DFT results

formula; space group; case; method; remark; result
PdPtSTe; Pmm2; neutral Pd-on-Pt antisite, 32-atom cell; PBEsol; doubtful; density of electronic states g(E) within roughly 0.4 eV on either side of the Fermi level 0.229 states/eV per atom
SnSi₃O₈; Immm, #71; substitutional Bi on the Sn site, site fraction 1/4; PBEsol; -; substitution energy E_sub 4.52 eV
CuSb₂GaSe₅; P3m1, #156; 2D sheet, thickness 1 layer; PBE+D3(BJ); -; "nearest-neighbor distance averaged over all atoms 2.689 angstrom; thickness excluding van der Waals radii 12.74 angstrom; unit-cell edge length a 3.889 angstrom"
rock-salt hafnium monocarbide; Fm-3m, #225; (001) face, 7.0 Å slab; RPBE; -; density of electronic states g(E) within roughly 0.2 eV on either side of the Fermi level 0.157 states/eV per atom
GeSiCSn; P3m1, #156; -; PBEsol; -; density of electronic states g(E) within roughly 0.4 eV on either side of the Fermi level 0.172 states/eV per atom
titanium aluminide; -; thin film exposing the (110) face, approximately 8 Å thick, {100} in cubic notation, with platinum replacing the outermost aluminum; PBE; -; electron work function 3.92 eV
Pd-Ni compound PdNi; R-3m, #166; substitutional Al on the Ni site, 6.25% Al doping; PBE; -; "density of electronic states g(E) within roughly 0.4 eV on either side of the Fermi level 1.328 states/eV per atom; spin polarization ratio near the Fermi energy -57.12 %; largest single-site spin moment (m_max) 0.808 μB"
B2 CoFe; -; (110) face, 12.1 Å slab; PBE; -; electron work function 4.87 eV
LaSi2TaO8; I-4m2; (100) surface, 6.9 Å film; PBE; -; electron affinity χ 4.13 eV
B2 ruthenium aluminide; Pm-3m, #221; (110) face, 10.6 Å slab; PBE; -; specific surface energy 2.26 J/m2
aluminum scandium nitride AlSc₂N₃; I4/mmm, #139; (001) face, 19.6 Å slab; r2SCAN; -; ionization potential 3.14 eV
SnSiGe₂; P3m1, #156; (11-20) face, 6.2 Å slab, dangling bonds saturated with H; PBEsol; -; electron affinity χ 3.22 eV
Sn₂SiGeO₈; Pmmm, #47; -; SCAN; -; volume 10.4 Å^3/atom
As₄P₃I₃; Cm, #8; 2D sheet, 4-layer slab; PBE+D3(BJ); -; energy of cleavage 0.39 J/m2
chalcopyrite magnesium germanium arsenide; -; -; revPBE+D3(BJ); -; volume 24.2 Å^3/atom
TaNbC; P3m1; neutral Nb vacancy, 27-atom cell; PBE; -; "average outward relaxation of the first-neighbor shell around the defect 0.082 angstrom; maximum displacement of a host atom from its unrelaxed position 0.082 angstrom"